[DFT-r2SCAN] Sc6NiPt5 (Cmmm, #65): mean Bader effective charge Q_B of Sc = 1.65 e, mean Bader effective charge Q_B of Ni = -1.03 e, mean Bader effective charge Q_B of Pt = -1.78 e
[r²SCAN+rVV10] GaSe2 (Pm, #6): mean Bader effective charge Q_B of Ga = 1.07 e, mean Bader effective charge Q_B of Se = -0.53 e
[r²SCAN+rVV10] Bi2Sb2Te3 (R-3m): mean Bader effective charge Q_B of Bi = 0.07 e, mean Bader effective charge Q_B of Sb = 0.56 e, mean Bader effective charge Q_B of Te = -0.42 e
[r²SCAN+U] CsCeCr2O8 (C2/m, #12): mean Bader effective charge Q_B of Cs = 0.93 e, mean Bader effective charge Q_B of Ce = 2.28 e, mean Bader effective charge Q_B of Cr = 2.21 e, mean Bader effective charge Q_B of O = -0.95 e
[DFT-r2SCAN] Ba5Mg4In (P4/mmm): mean Bader effective charge Q_B of Ba = 0.95 e, mean Bader effective charge Q_B of Mg = -0.86 e, mean Bader effective charge Q_B of In = -1.32 e
[DFT-r2SCAN] La2Pd5Pt5 (Pmmm, #47): mean Bader effective charge Q_B of La = 1.77 e, mean Bader effective charge Q_B of Pd = -0.23 e, mean Bader effective charge Q_B of Pt = -0.48 e
[r²SCAN+rVV10] RbGaZrBr6 (P-31c, #163): mean Bader effective charge Q_B of Rb = 0.86 e, mean Bader effective charge Q_B of Ga = 0.72 e, mean Bader effective charge Q_B of Zr = 2.26 e, mean Bader effective charge Q_B of Br = -0.64 e
[DFT-r2SCAN] Sr2RhAg (Amm2, #38): mean Bader effective charge Q_B of Sr = 1.27 e, mean Bader effective charge Q_B of Rh = -1.51 e, mean Bader effective charge Q_B of Ag = -1.03 e
[r²SCAN+U+rVV10] Ba2FeCl6 (P21/c, #14): mean Bader effective charge Q_B of Ba = 1.62 e, mean Bader effective charge Q_B of Fe = 1.35 e, mean Bader effective charge Q_B of Cl = -0.77 e
[DFT-r2SCAN] Fe2Ni5Ir (Pbam, #55): mean Bader effective charge Q_B of Fe = 0.61 e, mean Bader effective charge Q_B of Ni = -0.08 e, mean Bader effective charge Q_B of Ir = -0.81 e
[DFT-r2SCAN] Hf3Rh2Cu (P4/mmm): mean Bader effective charge Q_B of Hf = 1.53 e, mean Bader effective charge Q_B of Rh = -1.67 e, mean Bader effective charge Q_B of Cu = -1.23 e
[DFT-r2SCAN] Ti4C2P (Cmcm, #63): mean Bader effective charge Q_B of Ti = 1.47 e, mean Bader effective charge Q_B of C = -2.05 e, mean Bader effective charge Q_B of P = -1.78 e
[r²SCAN+U] CuTa2O6 (Pmmm): mean Bader effective charge Q_B of Cu = 1.24 e, mean Bader effective charge Q_B of Ta = 3.07 e, mean Bader effective charge Q_B of O = -1.23 e
[DFT-r2SCAN] V12AuAl3 (Pmmm, #47): mean Bader effective charge Q_B of V = 0.27 e, mean Bader effective charge Q_B of Au = -2.06 e, mean Bader effective charge Q_B of Al = -0.41 e
[DFT-r2SCAN] NdCo2B2 (I4/mmm, #139): mean Bader effective charge Q_B of Nd = 1.59 e, mean Bader effective charge Q_B of Co = -0.18 e, mean Bader effective charge Q_B of B = -0.62 e
[DFT-r2SCAN] Ti2Al4C5 (R-3m): mean Bader effective charge Q_B of Ti = 1.82 e, mean Bader effective charge Q_B of Al = 2.38 e, mean Bader effective charge Q_B of C = -2.63 e